Within HSE06, MgSiAsP in P1 (P1 ordering, 58% unlike pairs) is found to have a ΔE relative to the I212121 configuration of -0.432 meV per atom. NbSn$_3$Se$_6$Te$_2$ in P3m1 was studied in r²SCAN+D3(BJ), where its D(E) averaged from about 0.4 eV below to about 0.4 eV above E$_F$ equals 0.575 states/eV per atom. Within SCAN, Fe$_6$GaGe (iron gallium germanide) in P-6m2 (-3% biaxial strain parallel to (0001)) is found to have a D(E) averaged from about 0.2 eV below to about 0.2 eV above E$_F$ of 0.550 states/eV per atom, a spin polarisation of the electronic states near the Fermi level of -33.56 % and a maximum local spin moment of 2.469 μ_B. Within HSE06, RbHg2InTe4 in I222 (remark: doubtful) is found to have a harmonic mean of the directional hole effective masses of 1.184 m0. Within PBEsol, CuFe$_3$PtNi intermetallic in Pmm2 (at 2.5 gigapascals) is found to have a volume per atom of 11.8 Å³ per atom. Pt2Co3Ni2Al7 in P2/m (+3% shear strain between [010] and [100]) was studied in PBEsol+SOC, where its D(E) averaged from about 0.4 eV below to about 0.4 eV above E$_F$ equals 0.518 states/eV per atom, its maximum local spin moment equals 0.530 μ_B and its maximum on-site orbital magnetic moment (absolute value) equals 0.022 μ_B. Au2Co2TeO6 in C2/m (+1.5% biaxial strain in the (010) plane) was studied in r2SCAN, where its volume per atom equals 14.1 Å³ per atom. Within r2SCAN, Ba$_2$SnBi$_2$ intermetallic in Cmc2$_1$ is found to have a ΔH$_f$ of -0.87 eV/atom. TaRu$_3$O$_8$ (tantalum ruthenium oxide) in R-3 was studied in SevenNet-0 (machine-learned potential), where its wavenumber of the lowest-lying optical phonon at the Brillouin zone centre (negative if imaginary) equals 49.25 1/cm. Within HSE06, Ni$_3$Pt$_5$Si$_4$ (nickel platinum silicide) in I-42m (I-42m ordering, 58% unlike pairs) (remark: doubtful: it includes the strain energy of another functional's geometry) is found to have an E − E(I-42m order, 75% unlike pairs) of 23.50 meV per atom. Within GW (G0W0 from PBEsol), InYAl$_2$N$_4$ (indium yttrium aluminum nitride) in P3m1 (+3% biaxial strain parallel to (0001)) is found to have a calculated lowest direct bandgap of 2.204 eV. SrPd$_2$SnP (strontium palladium tin phosphide) in I4mm (+1.2% biaxial strain parallel to (001)) was studied in PBEsol, where its calculated band gap equals 0.00 eV.